Simulation summary

Pt4Co4Al (I4/mmm) by HSE06 → density of states within about 0.2 eV of the Fermi level 0.346 states/eV per atom, spin polarisation near the Fermi level -41.73 %, largest spin moment on one atom 2.213 μB
gamma''-NbNi3 (I4/mmm), -1% uniaxial strain along [001] by r2SCAN → density of states within about 0.2 eV of the Fermi level 0.396 states/eV per atom, mean Fermi velocity 4.239 10⁵ m/s, energy relative to the unstrained cell 0.886 meV/atom, uniaxial stress, positive in tension -2.097 GPa
Mn5Ni (P-62m, hexagonal) by vdW-DF-cx → density of states within about 0.2 eV of the Fermi level 1.287 states/eV per atom
SrLaZn2Si2 (P-3m1, trigonal), biaxial ε_∥ = +0.75%, (0001) plane by LAK → density of states within about 0.2 eV of the Fermi level 0.360 states/eV per atom
Ti2Pt6B (Fm-3m) by r2SCAN+SOC → density of states within about 0.2 eV of the Fermi level 1.069 states/eV per atom, largest spin moment on one atom 0.937 μB, largest orbital moment on one atom, in size 0.072 μB
TaMo2Se6 (Cm), -1.6% biaxial strain in the (001) plane by r2SCAN+D3(BJ) → density of states within about 0.2 eV of the Fermi level 0.394 states/eV per atom, energy relative to the unstrained cell 7.712 meV/atom, mean in-plane stress, positive in tension -3.640 GPa
LaCoPtSi2 (P4/nmm, tetragonal), spin-restricted by LDA → density of states within about 0.2 eV of the Fermi level 0.713 states/eV per atom, energy relative to the ferromagnetic start 9.95 meV per Co atom
Ta2SnTe6 (C2/m, monoclinic) by r2SCAN+rVV10 → density of states within about 0.2 eV of the Fermi level 0.398 states/eV per atom
Hf2PtGe (P21/m) by PBEsol → density of states within about 0.2 eV of the Fermi level 0.646 states/eV per atom
Sc6Sn2S (P-3m1, trigonal) by WC → density of states within about 0.2 eV of the Fermi level 1.066 states/eV per atom
ReRuFeAl (F-43m, cubic) by optPBE-vdW → density of states within about 0.2 eV of the Fermi level 0.975 states/eV per atom, mean Fermi velocity 2.036 10⁵ m/s, spin polarisation near the Fermi level 65.53 %, shear modulus (Hill average) 40.58 GPa, Young's modulus (Hill average) 115.0 GPa, elastic constant C11 239.9 GPa
NpCo2 (Fd-3m), +0.75% biaxial strain in the (001) plane by PBEsol → density of states within about 0.2 eV of the Fermi level 2.391 states/eV per atom, largest spin moment on one atom 0.000 μB, energy relative to the unstrained cell 5.009 meV/atom, mean in-plane stress, positive in tension 4.009 GPa [lab value: unstrained NpCo2 (cubic Laves phase (MgCu2 type), Fd-3m): ordered moment 0.5 μB (for Np, neutron diffraction or Mössbauer)]
Pt4NiCd (P4/mmm, tetragonal) by HSEsol → density of states within about 0.2 eV of the Fermi level 0.375 states/eV per atom, largest spin moment on one atom 1.276 μB
CV2 (P-3m1, trigonal), uniaxially strained by -2.4% along [0001] by PBEsol → density of states within about 0.2 eV of the Fermi level 0.595 states/eV per atom, mean Fermi velocity 2.237 10⁵ m/s, energy relative to the unstrained cell 8.782 meV/atom, uniaxial stress, positive in tension -10.91 GPa
RhPt2Cu4Ni (I4/mmm, tetragonal), biaxial ε_∥ = -1%, (001) plane by HISS+SOC → density of states within about 0.2 eV of the Fermi level 0.569 states/eV per atom, energy relative to the unstrained cell 1.074 meV/atom, mean in-plane stress, positive in tension -1.427 GPa
Mo2Si (P-31m, trigonal) by r2SCAN → density of states within about 0.2 eV of the Fermi level 0.425 states/eV per atom